When PbHgSe2 (Amm2) (at 4 GPa) is calculated with r²SCAN+rVV10, the volume is 24 Å³/atom.

When Mn4Se3S (P-43m) is calculated with r²SCAN (remark: not the ground state), the volume is 25 Å³/atom.